Calculated properties

r2SCAN meta-GGA run on MgHf3Pd4 (P4/mmm) finished: shear modulus = 33.6 GPa, Young's modulus = 93.5 GPa, Poisson ratio = 0.39, density = 11.5 g/cm³, hydrostatic bulk modulus = 141 GPa, universal anisotropy index = 0.91
r2SCAN meta-GGA run on Sc2Pd3Ag3 (P63/mmc) finished: shear modulus = 40.0 GPa, Young's modulus = 109 GPa, Poisson ratio = 0.36, density = 9.10 g/cm³, hydrostatic bulk modulus = 129 GPa, universal anisotropy index = 0.35
r2SCAN meta-GGA run on ScMn2B2 (I4/mmm) finished: shear modulus = 121 GPa, Young's modulus = 283 GPa, Poisson ratio = 0.17, density = 5.33 g/cm³, hydrostatic bulk modulus = 143 GPa, universal anisotropy index = 0.71
r2SCAN meta-GGA run on TbCd3 (P63/mmc) finished: shear modulus = 20.8 GPa, Young's modulus = 56.2 GPa, Poisson ratio = 0.35, density = 8.89 g/cm³, hydrostatic bulk modulus = 64.1 GPa, universal anisotropy index = 1.6
r2SCAN meta-GGA run on Pd7SnSi2 (I4/mmm) finished: shear modulus = 57.9 GPa, Young's modulus = 156 GPa, Poisson ratio = 0.35, density = 9.82 g/cm³, hydrostatic bulk modulus = 172 GPa, universal anisotropy index = 0.75
r2SCAN meta-GGA run on Zr4AgIn5 (P4/mmm) finished: shear modulus = 45.5 GPa, Young's modulus = 118 GPa, Poisson ratio = 0.30, density = 8.09 g/cm³, hydrostatic bulk modulus = 96.9 GPa, universal anisotropy index = 0.99
r2SCAN meta-GGA run on Ba3CaAl8 (R3m) finished: shear modulus = 33.2 GPa, Young's modulus = 80.6 GPa, Poisson ratio = 0.21, density = 3.76 g/cm³, hydrostatic bulk modulus = 46.8 GPa, universal anisotropy index = 0.03
r2SCAN meta-GGA run on V3S5 (P1) finished: shear modulus = 49.7 GPa, Young's modulus = 117 GPa, Poisson ratio = 0.17, density = 3.82 g/cm³, hydrostatic bulk modulus = 54.6 GPa, universal anisotropy index = 0.73
r2SCAN meta-GGA run on Sc3Ir4Al8 (Fm-3m) finished: shear modulus = 86.1 GPa, Young's modulus = 219 GPa, Poisson ratio = 0.27, density = 7.91 g/cm³, hydrostatic bulk modulus = 160 GPa, universal anisotropy index = 0.44
r2SCAN meta-GGA run on Y4Rh3Ir (P4/mmm) finished: shear modulus = 37.6 GPa, Young's modulus = 102 GPa, Poisson ratio = 0.36, density = 8.92 g/cm³, hydrostatic bulk modulus = 122 GPa, universal anisotropy index = 0.09
r2SCAN meta-GGA run on LaSbO4 (C2/c) finished: shear modulus = 64.8 GPa, Young's modulus = 168 GPa, Poisson ratio = 0.29, density = 6.43 g/cm³, hydrostatic bulk modulus = 132 GPa, universal anisotropy index = 0.45
r2SCAN meta-GGA run on La2AuIn3 (Pmm2) finished: shear modulus = 35.7 GPa, Young's modulus = 90.0 GPa, Poisson ratio = 0.26, density = 8.30 g/cm³, hydrostatic bulk modulus = 57.9 GPa, universal anisotropy index = 0.64
r2SCAN meta-GGA run on Cs4IrO4 (C2/m) finished: shear modulus = 12.2 GPa, Young's modulus = 31.9 GPa, Poisson ratio = 0.31, density = 5.85 g/cm³, hydrostatic bulk modulus = 24.8 GPa, universal anisotropy index = 1.0
r2SCAN meta-GGA run on LaNiPdSi2 (I-4m2) finished: shear modulus = 60.9 GPa, Young's modulus = 158 GPa, Poisson ratio = 0.29, density = 6.90 g/cm³, hydrostatic bulk modulus = 127 GPa, universal anisotropy index = 0.21
r2SCAN meta-GGA run on HfTaNb2 (P4/mmm) finished: shear modulus = 40.9 GPa, Young's modulus = 113 GPa, Poisson ratio = 0.38, density = 11.9 g/cm³, hydrostatic bulk modulus = 152 GPa, universal anisotropy index = 0.16
r2SCAN meta-GGA run on NaVO2F2 (P21) finished: shear modulus = 22.3 GPa, Young's modulus = 58.2 GPa, Poisson ratio = 0.30, density = 3.15 g/cm³, hydrostatic bulk modulus = 47.4 GPa, universal anisotropy index = 3.1